Task: estimate the PET-OMAD-S (machine-learned potential) result for wurtzite aluminum antimonide ((0001) biaxial strain, ε = -0.75%).
Answer: energy relative to the unstrained cell 1.091 meV/atom and mean in-plane stress, positive in tension -0.800 GPa

Q: What does HISS give for B19 nitinol (remark: without LO-TO splitting)?
A: The highest zone-center phonon frequency is 288 cm⁻¹.

Q: What does HSE give for CaPtSi (P4/nmm)?
A: The theoretical band gap is 0.0 eV.

Q: What does SG4 give for Cd2OS (I-42d)?
A: The volume is 20 Å³ per atom.